compound  symmetry  theory  result
Sr$_{4}$NiRe$_{2}$O$_{12}$  R$\bar{3}$m  r2SCAN+U  electron effective mass for density of states calculations 5.8 m₀; N$_{C}$ (300 K) 3.5e+20 cm⁻³; energy difference from the first conduction band to the next with the same spin 0.01 eV; energy offset to the CBM of the other spin channel 0.03 eV; effective mass of a hole (m*$_{h}$) 3.0 m₀; DOS effective mass m*$_{DOS}$ (holes) 10 m₀
BaMnCl5  Cc  r2SCAN+U+rVV10  electron effective mass for density of states calculations 11 m₀; N$_{C}$ (300 K) 8.7e+20 cm⁻³; energy difference from the first conduction band to the next with the same spin 0.00 eV; effective mass of a hole (m*$_{h}$) 3.0 m₀; DOS effective mass m*$_{DOS}$ (holes) 7.2 m₀; valence band effective density of states N$_{v}$ at room temperature 4.9e+20 cm⁻³
Na$_{3}$VO$_{3}$S  R3c  DFT (r2SCAN)  electron effective mass for density of states calculations 9.5 m₀; N$_{C}$ (300 K) 7.4e+20 cm⁻³; energy difference between the first and second conduction bands 0.00 eV; effective mass of a hole (m*$_{h}$) 5.8 m₀; DOS effective mass m*$_{DOS}$ (holes) 12 m₀; valence band effective density of states N$_{v}$ at room temperature 1e+21 cm⁻³
KCaMnBr$_{5}$  C2/c  r2SCAN+U+rVV10  electron effective mass for density of states calculations 1.3 m₀; N$_{C}$ (300 K) 3.7e+19 cm⁻³; energy difference from the first conduction band to the next with the same spin 0.02 eV; effective mass of a hole (m*$_{h}$) 4.0 m₀; DOS effective mass m*$_{DOS}$ (holes) 3.6 m₀; valence band effective density of states N$_{v}$ at room temperature 1.7e+20 cm⁻³
Rb$_{6}$HCl$_{2}$F$_{3}$  C2/m  r2SCAN+rVV10  electron effective mass for density of states calculations 1.9 m₀; N$_{C}$ (300 K) 6.4e+19 cm⁻³; energy difference between the first and second conduction bands 0.52 eV; effective mass of a hole (m*$_{h}$) 8.4 m₀; DOS effective mass m*$_{DOS}$ (holes) 10 m₀; valence band effective density of states N$_{v}$ at room temperature 8.3e+20 cm⁻³
NaAlI$_{4}$  Pnma  r2SCAN+rVV10  electron effective mass for density of states calculations 2.9 m₀; N$_{C}$ (300 K) 1.3e+20 cm⁻³; energy difference between the first and second conduction bands 0.00 eV; effective mass of a hole (m*$_{h}$) 2.2 m₀; DOS effective mass m*$_{DOS}$ (holes) 2.4 m₀; valence band effective density of states N$_{v}$ at room temperature 9.5e+19 cm⁻³
BaZnO2  Pnma  DFT (r2SCAN)  electron effective mass for density of states calculations 0.44 m₀; N$_{C}$ (300 K) 7.3e+18 cm⁻³; energy difference between the first and second conduction bands 0.66 eV; effective mass of a hole (m*$_{h}$) 3.5 m₀; DOS effective mass m*$_{DOS}$ (holes) 7.7 m₀; valence band effective density of states N$_{v}$ at room temperature 5.3e+20 cm⁻³
LiVO$_{2}$(IO$_{3}$)$_{2}$  P2$_{1}$/c  DFT (r2SCAN)  electron effective mass for density of states calculations 5.9 m₀; N$_{C}$ (300 K) 3.6e+20 cm⁻³; energy difference between the first and second conduction bands 0.00 eV; effective mass of a hole (m*$_{h}$) 6.7 m₀; DOS effective mass m*$_{DOS}$ (holes) 6.8 m₀; valence band effective density of states N$_{v}$ at room temperature 4.5e+20 cm⁻³
BeGeP2  I-42d  DFT (r2SCAN)  electron effective mass for density of states calculations 0.61 m₀; N$_{C}$ (300 K) 1.2e+19 cm⁻³; energy difference between the first and second conduction bands 0.00 eV; effective mass of a hole (m*$_{h}$) 0.37 m₀; DOS effective mass m*$_{DOS}$ (holes) 1.0 m₀; valence band effective density of states N$_{v}$ at room temperature 2.6e+19 cm⁻³
SnTe$_{3}$O$_{8}$  Ia$\bar{3}$  DFT (r2SCAN)  electron effective mass for density of states calculations 0.87 m₀; N$_{C}$ (300 K) 2e+19 cm⁻³; energy difference between the first and second conduction bands 0.26 eV; effective mass of a hole (m*$_{h}$) 12 m₀; DOS effective mass m*$_{DOS}$ (holes) 20 m₀; valence band effective density of states N$_{v}$ at room temperature 2.2e+21 cm⁻³
LaEr$_{3}$S$_{6}$  P2$_{1}$/m  DFT (r2SCAN)  electron effective mass for density of states calculations 0.78 m₀; N$_{C}$ (300 K) 1.7e+19 cm⁻³; energy difference between the first and second conduction bands 0.64 eV; effective mass of a hole (m*$_{h}$) 0.67 m₀; DOS effective mass m*$_{DOS}$ (holes) 0.84 m₀; valence band effective density of states N$_{v}$ at room temperature 1.9e+19 cm⁻³
CrGeWO6  P42nm  r2SCAN+U  electron effective mass for density of states calculations 6.0 m₀; N$_{C}$ (300 K) 3.7e+20 cm⁻³; energy difference from the first conduction band to the next with the same spin 0.43 eV; effective mass of a hole (m*$_{h}$) 4.9 m₀; DOS effective mass m*$_{DOS}$ (holes) 10 m₀; valence band effective density of states N$_{v}$ at room temperature 8.5e+20 cm⁻³